Simulation summary

| Compound | Case | Functional | Remark | Log10 of the equilibrium fractional coverage by the intact molecule, ignoring reactions (250 °C) |
|---|---|---|---|---|
| SiOCH model surface of methylated a-SiO2 (2.8 Si-CH3/nm², 1.4 OH/nm²) | hexamethyldisilazane adsorbed, 1.45 nm² cell, gas at 10 Pa | transition-state theory on rev-vdW-DF2//r2SCAN+rVV10 | not checked against measurements; one patch of a glass that a learned potential made; the slab may have a lower form | -6.3 |